Computed values

1. Na4MgSiGeSe6 (space group P1, no. 1): HSE06 ρ_calc 3.661 g/cm^3, ⟨d_NN⟩ 2.548 Å, a 7.105 Å, unit cell dimension b 7.097 Å, length of lattice vector c 7.115 Å, average nearest-neighbor distance around Si (CN = 4) 2.289 Å
2. Hf2ZrN2 (space group R3m), (11-20) surface, 8.0 Å film: vdW-DF-cx mean density of states in a window of roughly ±0.2 eV centred on E_F 0.713 states/eV per atom
3. Hf3B2Bi (space group P6_3/mmc, no. 194), neutral nitrogen at an interstitial site (N_i), 36-atom cell, from the pure elements: r2SCAN (remark: doubtful) defect formation energy -0.9 eV
4. KFeSSe (space group P2, no. 3), neutral iron vacancy (V_Fe) (site 2 of 2), 48-atom cell, from the pure elements: r2SCAN defect formation energy 3.1 eV
5. RhPdGa (space group I4mm), Co substituting for Pd, 1 in 9: SevenNet-l3i5 (machine-learned potential) (remark: doubtful: it relaxed to a cell whose proportions differ from the given one's by over 8%) substitutional energy 0.6 eV
6. lacroixite (NaAlPO4F), germanium dopant on a phosphorus site (Ge_P), 1 in 4: r²SCAN+rVV10 total magnetic moment per cell 1 μB, max. atomic spin moment m_s 0.311 μB
7. La4BBrCl4 (space group C2/m): PBEsol mean density of states in a window of roughly ±0.2 eV centred on E_F 0.466 states/eV per atom, VRH shear modulus G 10.15 GPa, isotropic Young's modulus in the Voigt–Reuss–Hill (VRH) scheme 26.11 GPa, Poisson's ratio from the Hill-averaged bulk and shear moduli 0.286, isotropic aggregate V_P 2.780 km s⁻¹, shear sound speed (polycrystalline) 1.521 km s⁻¹
8. Sc4Ru3Si, (110) film, about 9 Å thick (on the ordered crystal's own axes): HSE03 work function φ 4.1 eV
9. lutetium tin telluride Lu2SnTe (space group I-42d, no. 122): LDA (remark: doubtful: it includes the strain energy of another functional's geometry) formation enthalpy -0.3 eV/atom
10. TiTa2Ge6 (space group C222): HSE06 (remark: doubtful: it includes the strain energy of another functional's geometry) formation enthalpy -0.3 eV/atom
11. BeZnTe2 (space group Cm), neutral Zn vacancy (site 1 of 2), 32-atom cell: r2SCAN avg. 1NN radial relaxation around the defect (+ outward, − inward) -0.123 Å, maximum atomic displacement in the host lattice 0.182 Å
12. MgZn2F6 (space group P-31m), (10-10) surface, 17.7 Å film: HSEsol valence band maximum below the vacuum level 9.3 eV
13. Sr-Zn-Sn compound Sr2Zn5Sn3 (space group Cmm2, no. 35): PBEsol mean density of states in a window of roughly ±0.4 eV centred on E_F 0.275 states/eV per atom
14. Ir-Ni compound IrNi3 (space group P4/mmm, no. 123): PBEsol C12 166.9 GPa, C13 213.9 GPa, C33 292.8 GPa, C44 176.5 GPa, max. atomic spin moment m_s 0.514 μB, Poisson's ratio from the Hill-averaged bulk and shear moduli 0.300
15. hafnium telluride Hf5Te4 (space group I4/m, no. 87): MS-PBEl mean density of states in a window of roughly ±0.4 eV centred on E_F 0.564 states/eV per atom
16. HSbS2 (space group P-1, no. 2): r²SCAN+D3(BJ) a 3.898 Å, unit cell dimension b 5.934 Å, length of lattice vector c 7.543 Å
17. niobium oxide Nb4O5 (space group P4_2/nmc, no. 137), lanthanum dopant on a niobium site (La_Nb), 1 in 16: r2SCAN a 6.714 Å, length of lattice vector c 4.907 Å, mean dopant-site bond length (CN = 5) 2.328 Å, ΔV/V (per-atom volumes) 3.601 %
18. barium scandium zirconium oxide BaSc2ZrO6 (space group Pmn2_1, no. 31), lanthanum dopant on a barium site (La_Ba), 1 in 4: MACE-MPA-0 (machine-learned potential) substitutional energy -1.6 eV
19. hafnium iridium gallium germanide Hf3Ir3GaGe2 (space group P-62m, no. 189), (10-10) slab, 16.9 Å film: HSE06 work function φ 4.1 eV
20. Cu-In compound Cu11In9 (space group P2/m, no. 10): HISS mean density of states in a window of roughly ±0.4 eV centred on E_F 0.206 states/eV per atom
21. Tl-Ga compound Tl8Ga (space group C2/m, no. 12): SOGGA mean density of states in a window of roughly ±0.4 eV centred on E_F 0.440 states/eV per atom
22. MgHg2SSe2 (space group Cmc2_1, no. 36), indium dopant on a mercury site (In_Hg), 1 in 12: LDA (remark: doubtful: it includes the strain energy of another functional's geometry) substitutional energy -0.2 eV
23. Ba2Cu2HfS5 (space group C2/m), (010) surface, 5.8 Å film: PET-MAD-S 1.6 (machine-learned potential) surface energy γ 0.8 J m⁻²
24. Ag7Cu3 (space group Amm2): BEEF-vdW calculated bandgap energy 0.0 eV
25. Pd-Au-Sn compound Pd2AuSn4 (space group R-3m, no. 166), (0001) slab, 9.2 Å film: r²SCAN+rVV10 work function φ 4.2 eV
26. Zr2Ag2Si3Ge (space group P-4m2): PBEsol atomic volume 17 Å^3/atom
27. Zr3N2S (space group P6_3/mmc, no. 194), neutral interstitial nitrogen (N_i), 48-atom cell: r²SCAN+rVV10 mean density of states in a window of roughly ±0.4 eV centred on E_F 0.318 states/eV per atom
28. Nb4AlC2As (space group P-6m2, no. 187): PBEsol bulk elastic modulus 196 GPa
29. Cs2SnCl2I2 (space group I4/mmm, no. 139), (100) slab, 11.1 Å film: HSE06 E_vac − E_CBM 2.5 eV
30. La4HfAs5 (space group I4), (100) surface, 18.8 Å film: TASK (remark: doubtful) mean density of states in a window of roughly ±0.2 eV centred on E_F 0.257 states/eV per atom
31. Ba-Au-Bi compound BaAu4Bi (space group F-43m, no. 216), strontium dopant on a barium site (Sr_Ba), 25% Sr: LDA mean density of states in a window of roughly ±0.4 eV centred on E_F 0.345 states/eV per atom
32. Ta-Ru-Al compound Ta2RuAl3 (space group P6_3/mmc, no. 194), (10-10) slab, 4.4 Å film: r²SCAN+SOC work function φ 4.0 eV